Simulation summary

Calculations on ScZr3Ni2 [Pmc21] with r2SCAN yield a volume-normalised absorption cross-section of a small spherical particle in water over 400–700 nm of 14 μm²/μm³ and a volume-normalised absorption cross-section of a small spherical particle in water over 700–1350 nm of 4.9 μm²/μm³.